compound  space group  case  theory  remark  result  measured
Rb<sub>2</sub>NaMnF<sub>6</sub>  -  slab cut parallel to the (100) plane, t ≈ 12 Å, outermost F atoms replaced with Br  r2SCAN  doubtful  work function 5.2 eV  -
orthorhombic Ir<sub>3</sub>B<sub>2</sub>  Fdd2  -  PBEsol  -  volume 12 Å³/atom  -
trigonal PdBiSe  P3m1  neutral point defect Se<sub>Pd</sub>, supercell size: 27 atoms, reference: pure elements  PET-MAD-S 1.6 (machine-learned potential)  -  formation energy 0.7 eV  -
monoclinic Lu<sub>2</sub>Si<sub>2</sub>O<sub>7</sub>  C2/m  point defect Re<sub>Si</sub>, 1/6 substitution  r2SCAN  doubtful: two programs disagree under PBEsol  substitution energy 7.4 eV  -
RbLi2YCl6  R-3  neutral Li interstitial, 40-atom cell, from the pure elements  WC  doubtful: it includes the strain energy of another functional's geometry  formation energy 1.3 eV  -
orthorhombic Zr<sub>3</sub>GeO<sub>8</sub>  Fmm2  point defect H<sub>O</sub> (4-fold site), 1/16 substitution  PBEsol  -  substitution energy 5.2 eV  -
A15 Mo3Al  Pm-3n  Zn substituting for Al, 1 in 8  LDA  -  density of states within about 0.4 eV of the Fermi level 0.435 states/eV per atom  -
InRhO3  Pnma  (001) surface, 10.5 Å film  HSE06  -  calculated smallest direct gap 2.237 eV  -
Rh8Al  I4/mmm  (110) surface, 5.7 Å film  r2SCAN  -  density of states within about 0.2 eV of the Fermi level 1.380 states/eV per atom  -
tetragonal MnCoGa  I4mm  (110) surface, 4.2-Å-thick slab  HSEsol  -  net magnetic moment 1.8 μB/atom  -
ScTiPd6  P4/mmm  -  vdW-DF3-opt1  -  density of states within about 0.4 eV of the Fermi level 0.537 states/eV per atom  -
cubic LiMoOsAl  F-43m  (110) surface, 4.3-Å-thick slab  HSEsol  doubtful: it includes the strain energy of another functional's geometry  surface energy 2.6 J/m2  -
tetragonal Ga<sub>2</sub>Te<sub>5</sub>  I4/m  point defect Nb<sub>Ga</sub>, 25% Nb substitution  TASK  -  net spin moment of the cell 1.995 μB; largest spin moment on one atom 1.626 μB  -
Mg2In3  R-3m  -  r2SCAN  -  density of states within about 0.4 eV of the Fermi level 0.333 states/eV per atom  -
orthorhombic CaNbIr<sub>2</sub>Al  F222  -  r2SCAN+SOC  -  volume 19 Å³/atom  -
orthorhombic Mn<sub>6</sub>FeCo<sub>5</sub>  Immm  -  PET-OMat-S (machine-learned potential)  -  shear modulus (Hill average) 95.80 GPa; Young's modulus (Hill average) 237.8 GPa; Poisson's ratio (Hill average) 0.241; longitudinal speed of sound in a polycrystal 5.857 km/s; transverse speed of sound in a polycrystal 3.420 km/s; elastic Debye temperature 500.4 K  -
Zr3C2  R-3m  -  PBEsol  -  density of states within about 0.4 eV of the Fermi level 0.531 states/eV per atom  -
monoclinic WIrRh  P2<sub>1</sub>/m  -  MACE-MPA-0 (machine-learned potential)  -  formation energy -0.3 eV/atom  -
tetragonal Zr<sub>2</sub>TiNbN<sub>4</sub>  P4mm  point defect Cl<sub>N</sub> (next to 4 Nb, 1 Ti and 1 Zr), 1/16 substitution  PBEsol  -  substitution energy 4.2 eV  -
monoclinic RhSbS<sub>3</sub>  P2<sub>1</sub>/m  free-standing 2D crystal, number of layers: 2  HISS  -  ionization energy 5.7 eV  -
RhCo<sub>2</sub>Pt  -  slab cut parallel to the (100) plane, t ≈ 7 Å, outermost Co atoms replaced with Al  PBEsol  -  density of states within about 0.2 eV of the Fermi level 1.137 states/eV per atom; spin polarisation near the Fermi level -37.67 %; largest spin moment on one atom 1.653 μB  -
tetragonal Mg<sub>3</sub>BN<sub>3</sub>  P4/mmm  point defect Be<sub>B</sub>, 1/8 substitution  PBE0-1/3  -  calculated widest gap near the Fermi level 1.855 eV; calculated gap between filled and empty levels 0.000 eV; net spin moment of the cell 1 μB; largest spin moment on one atom 0.135 μB  -
Mn<sub>2</sub>Ga<sub>2</sub>Si  -  slab cut parallel to the (0001) plane, thickness t ≈ 10 Å (ordered-cell indices), In substitution at the outermost Ga sites  vdW-DF-cx  -  work function 4.5 eV  -
monoclinic In<sub>6</sub>Se<sub>3</sub>S<sub>2</sub>  C2/m  neutral point defect v<sub>Se</sub> (6-fold site), calculated in a cell of 33 atoms  r2SCAN  -  density of states within about 0.4 eV of the Fermi level 0.306 states/eV per atom  -
tetragonal NiNbGe<sub>2</sub>  P4/nmm  (101) surface, 10.1-Å-thick slab  PET-OMat-S (machine-learned potential)  -  surface energy 1.5 J/m2  -
orthorhombic CaLa<sub>5</sub>Au<sub>6</sub>  Immm  -  MACE-MPA-0 (machine-learned potential)  -  formation energy -0.8 eV/atom  -
orthorhombic NbNiGe  Pnma  (100) surface, 12.5-Å-thick slab  PET-MAD-S 1.6 (machine-learned potential)  -  surface energy 2.7 J/m2  -
monoclinic CaPb<sub>2</sub>O<sub>2</sub>Cl<sub>2</sub>  C2/m  -  r2SCAN+rVV10  -  mean electron effective mass 0.50 m_e  -
tetragonal Na<sub>4</sub>SnSe<sub>4</sub>  P-42<sub>1</sub>c  -  r2SCAN  -  formation energy -1.1 eV/atom  -
rhombohedral Sc<sub>2</sub>PBi  R-3m  point defect Zr<sub>Sc</sub>, 1/14 substitution  r2SCAN-L  -  density of states within about 0.4 eV of the Fermi level 0.389 states/eV per atom  -
triclinic LiAlMo<sub>2</sub>O<sub>8</sub>  P-1  point defect Ta<sub>Mo</sub> (site 1 of 2), 1/8 substitution  HSE06  -  calculated widest gap near the Fermi level 2.405 eV; calculated gap between filled and empty levels 2.342 eV; net spin moment of the cell 1 μB; largest spin moment on one atom 0.800 μB  -
RhAsS  Pca21  Ni substituting for Rh, 1 in 8  RS-DDH  -  calculated widest gap near the Fermi level 0.734 eV; calculated gap between filled and empty levels 0.000 eV  undoped RhAsS (phase not stated): band gap = 1.2 eV